Simulation summary

The reaction Mo(MeCp)(CO)2(NO) → Mo(MeCp)(CO)(NO)* + CO (Mo(MeCp)(CO)2(NO) = dicarbonyl(methylcyclopentadienyl)(nitrosyl)molybdenum) on SiOCH, modeled as methylated amorphous SiO2 with 2.8 Si-CH3 and 1.4 OH per nm² (A = 1.45 nm² per cell) was studied in optB88-vdW//r2SCAN+rVV10 (remark: r2SCAN+rVV10 missed its lab check on barriers; from a constrained structure, not a true saddle; one patch of a glass that a learned potential made; the slab may have a lower form), where its activation barrier relative to the adsorbed state equals 1.79 eV and its transition-state energy relative to the separated reactants equals 0.75 eV. The reaction Si-H* + SiH3Cl → Si-SiH2Cl* + H2 on Si(100)-(2×1), with one H on each dimer atom (1.18 nm² cell) was studied in r2SCAN+rVV10 (remark: this method missed its lab check on barriers), where its activation barrier relative to the adsorbed state equals 2.02 eV and its transition-state energy relative to the separated reactants equals 1.76 eV. The reaction benzaldehyde → C7H6O* (in which the surface's Si-N bond parts) on amorphous Si3N4 with 4.3 NH2 and 4.3 NH per 100 Å² of surface (A = 1.16 nm² per cell) was studied in optB88-vdW//r2SCAN+rVV10 (remark: r2SCAN+rVV10 missed its lab check on barriers; its edge-sharing tetrahedra may be unusually reactive; one patch of a glass that a learned potential made; the slab has a lower form), where its activation barrier relative to the adsorbed state equals 1.23 eV and its transition-state energy relative to the separated reactants equals 0.34 eV. The reaction Br* + H* → HBr(g) (recombinative desorption) at neighbouring atoms of two dimers in one row (Si-Br and Ge-H) on otherwise bare Si(001)-(2×1) (A = 2.36 nm² per surface cell) was studied in HSE06-D3(BJ)//r2SCAN+rVV10 (remark: r2SCAN+rVV10 missed its lab check on barriers; a state with two lone dangling bonds may have a lower, spin-polarized form; no saddle was found), where its reaction barrier equals 2.36 eV. The ligand transfer F* + Ga(CH3)3 → CH3* + GaF(CH3)2, which hands CH3 to a top Hf atom (originally bonded to 5 F and 3 O) on fluorinated monoclinic HfO2(-111), with 18.3 F per nm² (1.31 nm² cell) was studied in ωB97M-V//r2SCAN+rVV10 (remark: r2SCAN+rVV10 missed its lab check on barriers; a lower path may exist; the starting site has a lower form; the surface is metastable, as it has a lower form), where its E_a from the adsorbed state equals 0.71 eV, its transition-state energy relative to the separated reactants equals 0.10 eV, its reverse activation energy from the adsorbed products equals 0.08 eV and its effective barrier including desorption, defined as the largest rise from any state to a later state equals 1.57 eV. Within r2SCAN+rVV10, the reaction AlH3(NMe3) → AlH3* + NMe3* (AlH3(NMe3) = trihydrido(trimethylamine)aluminium) on clean Cu(111) (A = 0.88 nm² per cell) (remark: this method missed its lab check on barriers; the saddle may be that of another motion) is found to have an activation barrier relative to the adsorbed state of 0.76 eV and a transition-state energy relative to the separated reactants of -1.17 eV. The etch step CH3F(g) → CH3 (on 1 O) + F (on 1 Ti) (CH3F breaking its C-F bond) on bare rutile TiO2(110) (1.15 nm² cell) was studied in rev-vdW-DF2//r2SCAN+rVV10 (remark: not checked against measurements; sensitive to the slab's thickness), where its E_a from the adsorbed state equals 1.73 eV, its transition-state energy relative to the separated reactants equals 1.11 eV and its barrier height for the reverse reaction equals 2.75 eV.